r2SCAN + spin-orbit coupling predicts that CaSrSi (space group Pnma) (remark: The undoped crystal's own electrons and holes change the coefficient by 10 μV/K or more up to 10¹⁸ per cm³ at 600 K and up to 10¹⁹ at 900 K, and the second set's often at heavier doping and lower temperature too. Those values, of which some even have their sign reversed, hang on the gap, and on giving electrons and holes the same relaxation time. r2SCAN usually makes a gap too narrow. HSE06 gives these bands a gap of 0.86 eV) has a σ/τ at zero doping and T = 600 K of 0.0096 ×10¹⁸ per Ω m s and a σ/τ at zero doping and T = 900 K of 0.16 ×10¹⁸ per Ω m s.